Computed values

compound	space group	case	method	remark	result
NbMo2Al8	C2/m	-	DFT-r2SCAN	-	mean density of states in a window of roughly ±0.4 eV centred on E_F 0.351 states/eV per atom
Y8Ge5Te	I-4	neutral C interstitial, 28-atom cell	MGGAC	-	mean density of states in a window of roughly ±0.4 eV centred on E_F 0.473 states/eV per atom
Al7Ni5Rh2	P2/m	Rh(Al)^× (site 4 of 4), 28-atom cell	mBEEF	-	mean density of states in a window of roughly ±0.4 eV centred on E_F 0.488 states/eV per atom
Pd4Si	Fdd2	-	WC	-	mean density of states in a window of roughly ±0.4 eV centred on E_F 0.468 states/eV per atom
La4IrPdTe2	P2/m	-	r2SCAN+SOC	-	mean density of states in a window of roughly ±0.4 eV centred on E_F 0.607 states/eV per atom
MgFe2	Fd-3m	neutral Fe vacancy, 24-atom cell	DFT-r2SCAN	-	mean density of states in a window of roughly ±0.4 eV centred on E_F 0.747 states/eV per atom; spin polarization near E_F -52.68 %; maximum local spin moment 2.853 μ_B
bcc V	-	As(V), 1 in 32	BEEF-vdW	-	mean density of states in a window of roughly ±0.4 eV centred on E_F 1.577 states/eV per atom
FeIr3	Pm-3m	-	TM	-	mean density of states in a window of roughly ±0.4 eV centred on E_F 1.109 states/eV per atom; spin polarization near E_F 25.60 %
Cr2Ti	Fd-3m	Hf(Ti), 1 in 8	SOGGA	-	mean density of states in a window of roughly ±0.4 eV centred on E_F 0.660 states/eV per atom
CuO	P42/mmc	Br(O), 1 in 16	r2SCAN+D3(BJ)	doubtful: a missing or small moment may come from starting with too little spin, or none	mean density of states in a window of roughly ±0.4 eV centred on E_F 0.556 states/eV per atom
GaSb2Y6	P31m	-	TM	-	mean density of states in a window of roughly ±0.4 eV centred on E_F 1.336 states/eV per atom
L10 NiPt	-	Zn(Ni), 1 in 16	DFT-PBEsol	-	mean density of states in a window of roughly ±0.4 eV centred on E_F 1.448 states/eV per atom; spin polarization near E_F -31.67 %; net spin magnetisation per cell 14.8 μ_B; maximum local spin moment 0.730 μ_B
Sr2IrPt3Ga4	P-4m2	neutral Ga vacancy (site 3 of 3), 30-atom cell	DFT-HSE06	-	mean density of states in a window of roughly ±0.4 eV centred on E_F 0.308 states/eV per atom
Al2CoCu3Ti2	Pm	V(Ti)^× (next to 4 Al, 6 Cu and 4 Ti), 32-atom cell	HISS	-	mean density of states in a window of roughly ±0.4 eV centred on E_F 0.358 states/eV per atom
Sc2WBiO8	Cmmm	neutral Bi-on-Sc antisite, 24-atom cell	optB88-vdW	-	mean density of states in a window of roughly ±0.4 eV centred on E_F 0.072 states/eV per atom
Cr3Mo4	Cmmm	Pb(Mo) (14-fold site), 1 in 16	DFT-PBEsol	-	mean density of states in a window of roughly ±0.4 eV centred on E_F 0.952 states/eV per atom
D022 Al3Nb	I4/mmm	Fe(Nb), 1 in 9	DFT-PBEsol	-	mean density of states in a window of roughly ±0.4 eV centred on E_F 0.219 states/eV per atom; spin polarization near E_F -9.12 %; net spin magnetisation per cell 1.991 μ_B; maximum local spin moment 1.855 μ_B
Ca2O7Ru2	I41/amd	Pb(Ru), 1 in 8	DFT-PBEsol	-	mean density of states in a window of roughly ±0.4 eV centred on E_F 0.659 states/eV per atom
VPdS2	P-6m2	neutral Pd vacancy, 36-atom cell	r2SCAN+SOC	-	mean density of states in a window of roughly ±0.4 eV centred on E_F 0.625 states/eV per atom
güggenite (Cu2MgO3)	-	-	DFT (LDA)	-	mean density of states in a window of roughly ±0.4 eV centred on E_F 0.363 states/eV per atom
As2LaO8Sr	I-4	Pb(As) (site 1 of 2), 1 in 4	DFT-PBEsol	-	mean density of states in a window of roughly ±0.4 eV centred on E_F 0.846 states/eV per atom
NiSn2	Fm-3m	-	DFT-PBEsol	-	mean density of states in a window of roughly ±0.4 eV centred on E_F 0.443 states/eV per atom
Al2Co3Fe	P4/mmm	-	DFT-PBEsol	-	mean density of states in a window of roughly ±0.4 eV centred on E_F 0.491 states/eV per atom; spin polarization near E_F -7.92 %; maximum local spin moment 2.812 μ_B
IrRh6Sc	Fm-3m	Zr(Sc), 1 in 4	DFT-PBEsol	-	mean density of states in a window of roughly ±0.4 eV centred on E_F 0.910 states/eV per atom